DFT results

crystal & theory & remark & result \\
\hline
amorphous In91Zn9 oxide & r²SCAN with HSE06's shift & a learned potential made the glass & refractive index at 633 nm 2.153 \\
melt-quenched amorphous Sn$_{15.2}$In$_{11.4}$Al$_{5.7}$Mg$_{5.7}$O$_{61.9}$ & r²SCAN with HSE06's shift & a learned potential made the glass & refractive index at 633 nm 1.983 \\
melt-quenched amorphous SiB:H (35 at.% Si, 49 at.% B and 16 at.% H, mass density 2.037 g cm⁻³) & r²SCAN with HSE06's shift & a learned potential made the glass; this method failed a lab check: refractive index & refractive index at 633 nm 3.320 \\
melt-quenched amorphous Si$_{23.6}$Mg$_{11.3}$B$_{2.6}$O$_{62.5}$ & r²SCAN+rVV10 & a learned potential made the glass & density 2.488 g/cm³; Young's modulus 74.2 GPa; mean coordination of the cations 4.12; mean bond length 1.749 Å; formation energy -2.93 eV/atom \\
melt-quenched amorphous Al$_{13.7}$Hf$_{12.3}$Ta$_{8.2}$O$_{65.8}$ & r²SCAN+rVV10 & a learned potential made the glass & density 7.070 g/cm³; Young's modulus 146 GPa; mean coordination of the cations 5.61; mean bond length 1.980 Å; formation energy -3.35 eV/atom \\
amorphous Bi28Ti7Te65 oxide & r²SCAN+rVV10 & a learned potential made the glass & density 6.257 g/cm³; Young's modulus 41.7 GPa; mean coordination of the cations 4.63; mean bond length 2.093 Å; formation energy -1.34 eV/atom \\
melt-quenched amorphous Ti$_{19.2}$La$_{9.1}$Te$_{6.6}$O$_{65.2}$ & r2SCAN & a learned potential made the glass & static dielectric constant 25.2 \\
melt-quenched amorphous Ta$_{13.9}$Al$_{7.4}$Zr$_{5.8}$Hf$_{5.2}$O$_{67.7}$ & r²SCAN+rVV10 & a learned potential made the glass & density 6.810 g/cm³; Young's modulus 116 GPa; mean coordination of the cations 5.74; mean bond length 1.998 Å; formation energy -3.28 eV/atom \\
melt-quenched amorphous Si$_{26.7}$Na$_{13.2}$O$_{60.1}$ & r2SCAN & a learned potential made the glass & static dielectric constant 5.72 \\
amorphous Sb16As14Ge6S64 & r²SCAN with HSE06's shift & a learned potential made the glass & refractive index at 1550 nm 2.478 \\
melt-quenched amorphous Si$_{21.6}$Ba$_{15.7}$Mg$_{2}$O$_{60.8}$ & r²SCAN+rVV10 & a learned potential made the glass & density 3.997 g/cm³; Young's modulus 59.7 GPa; mean coordination of the cations 5.54; mean bond length 2.308 Å; formation energy -3.17 eV/atom \\
amorphous Ta61Al30Te9 oxide & r²SCAN with HSE06's shift & a learned potential made the glass & calculated Tauc gap 4.63 eV; refractive index at 633 nm 1.976 \\